When a thin film exposing the (100) face of ScPd7Ge2 (roughly 8 angstroms thick, using the ordered phase's crystallographic axes, outermost palladium atoms replaced by platinum) is calculated with r2SCAN, the density of states within about 0.2 eV of the Fermi energy is 0.352 states/eV per atom.

We ran r2SCAN on Ta4Ru5Zn (P4/mmm) (remark: doubtful) and found that its density of states within about 0.2 eV of the Fermi energy is 0.784 states/eV per atom.

When the (010) facet of Sr2CaAu (#62) (20.6 Å thin film) is calculated with optB86b-vdW, the density of states within about 0.2 eV of the Fermi energy is 0.917 states/eV per atom.

When the (101) facet of IrPtSn4 (#123) (7.4 Å thin film) is calculated with r2SCAN, the density of states within about 0.2 eV of the Fermi energy is 0.350 states/eV per atom.

When a (10-11) film of Y4Rh2Au (about 12 Å thick (on the ordered crystal's own axes), with La for the outermost Y) is calculated with PBEsol, the density of states within about 0.2 eV of the Fermi energy is 0.772 states/eV per atom.

We ran PBEsol on the (100) surface of Nb5Fe (Cmmm) (4.5 Å film) and found that its density of states within about 0.2 eV of the Fermi energy is 1.349 states/eV per atom and its maximum local spin moment is 0.000 Bohr magnetons.

When the (10-10) facet of YbZnPb (#186) (16.3 Å thin film) is calculated with LDA, the density of states within about 0.2 eV of the Fermi energy is 0.423 states/eV per atom.

We ran HSE06 on a (001) film of Mg2Zr2Zn (about 10 Å thick (on the ordered crystal's own axes)) and found that its density of states within about 0.2 eV of the Fermi energy is 0.547 states/eV per atom.

We ran vdW-DF2 on NbO2 (P-1) and found that its density of states within about 0.2 eV of the Fermi energy is 0.262 states/eV per atom.

When a thin film exposing the (100) face of rubidium superoxide (thickness ~10 Å, Cs replacing the outermost Rb atoms) is calculated with r2SCAN, the density of states within about 0.2 eV of the Fermi energy is 1.948 states/eV per atom.

We ran MS-B86bl on the (100) facet of perovskite SrIrO3 (#62) (11.2 Å thin film) (remark: doubtful: the cells may differ in a second way, such as a distortion that only some of them made, so their differences needn't come from the stated change) and found that its density of states within about 0.2 eV of the Fermi energy is 0.712 states/eV per atom.

When SrCa5Mg4 (P4/mmm) is calculated with HSE06, the density of states within about 0.2 eV of the Fermi energy is 0.788 states/eV per atom.

We ran r2SCAN on the (100) facet of Sc4Ru3Fe (#139) (8.9 Å thin film) and found that its density of states within about 0.2 eV of the Fermi energy is 0.610 states/eV per atom and its maximum local spin moment is 3.136 Bohr magnetons.

When MnCo2Se6 (#12) is calculated with rVV10, the density of states within about 0.2 eV of the Fermi energy is 0.532 states/eV per atom, the spin polarization near EF is 0.39 %, the G_VRH is 20.46 GPa, the VRH Young's modulus is 54.23 GPa, the maximum local spin moment is 2.821 Bohr magnetons and the ν_VRH is 0.325.

We ran LDA on Ti5Te4 (#87) and found that its density of states within about 0.2 eV of the Fermi energy is 0.789 states/eV per atom.

We ran vdW-DF3-opt1 on Nb2CuSi2 (#71) and found that its density of states within about 0.2 eV of the Fermi energy is 0.460 states/eV per atom.

We ran HSE06 on WMoIrAg (#25) and found that its density of states within about 0.2 eV of the Fermi energy is 0.597 states/eV per atom.

When the (110) facet of ScZrZn2 (#225) (4.7 Å thin film) is calculated with r²SCAN+SOC (remark: doubtful), the density of states within about 0.2 eV of the Fermi energy is 1.286 states/eV per atom.

We ran r²SCAN+rVV10 on BaPtAl2 (R3m) and found that its density of states within about 0.2 eV of the Fermi energy is 0.699 states/eV per atom and its mean Fermi velocity ⟨vF⟩ is 3.543 10⁵ m/s.

We ran r2SCAN on the (100) facet of Mg6AuGa (#139) (12.3 Å thin film) and found that its density of states within about 0.2 eV of the Fermi energy is 0.340 states/eV per atom.

When ThAsS (P4/nmm) is calculated with r²SCAN+D4, the density of states within about 0.2 eV of the Fermi energy is 0.318 states/eV per atom.

When the (100) surface of BaMg2AuSi (I4mm) (6.8 Å film) is calculated with PBEsol (remark: doubtful), the density of states within about 0.2 eV of the Fermi energy is 0.598 states/eV per atom.

When the (110) facet of MgSc2Ir (#123) (4.4 Å thin film) is calculated with r2SCAN, the density of states within about 0.2 eV of the Fermi energy is 0.924 states/eV per atom.

When the (100) facet of PtPd8Zn2 (#12) (13.4 Å thin film) is calculated with PBEsol, the density of states within about 0.2 eV of the Fermi energy is 1.170 states/eV per atom.

When the (001) surface of Ta3Au2 (I4/mmm) (15.2 Å film) is calculated with LDA, the density of states within about 0.2 eV of the Fermi energy is 0.761 states/eV per atom.

When the (010) facet of ScHfGe4 (#38) (7.6 Å thin film) is calculated with r²SCAN+SOC, the density of states within about 0.2 eV of the Fermi energy is 0.626 states/eV per atom.

We ran PBEsol on the (11-20) facet of CoPtNi2Si5 (#156) (5.6 Å thin film) and found that its density of states within about 0.2 eV of the Fermi energy is 0.425 states/eV per atom.

When the (110) facet of Ru3B (#63) (13.3 Å thin film) is calculated with r2SCAN, the density of states within about 0.2 eV of the Fermi energy is 0.902 states/eV per atom.

We ran HSE06 on the (001) facet of BaPdIn (#12) (11.4 Å thin film) and found that its density of states within about 0.2 eV of the Fermi energy is 0.490 states/eV per atom.

When the (100) facet of Ta2MoGa2 (#127) (13.4 Å thin film) is calculated with vdW-DF2, the density of states within about 0.2 eV of the Fermi energy is 0.625 states/eV per atom.

We ran HSE06 on the (110) facet of Mn4Co3Ni (#123) (6.0 Å thin film) and found that its density of states within about 0.2 eV of the Fermi energy is 0.243 states/eV per atom, its spin polarization near EF is -9.02 % and its maximum local spin moment is 4.022 Bohr magnetons.

We ran LDA on the (100) surface of Sc3Zn7Ga2 (C2/m) (8.5 Å film) and found that its density of states within about 0.2 eV of the Fermi energy is 0.677 states/eV per atom.